MACE-MPA-0 (machine-learned potential) predicts that trigonal Cd2SeTe in P3m1, no. 156 has a volume of 33.5 Å3/atom.
PBEsol gives cubic BaSrMgTeO6 in F-43m, no. 216 a minimum optical phonon frequency ω_min at the Γ point (imaginary modes negative) of -45.49 cm⁻¹, a one-third of the trace of the high-frequency dielectric tensor of 3.920, a polarization-averaged long-wavelength refractive index of 1.980 and a signed birefringence (nε − nω) of 0.000.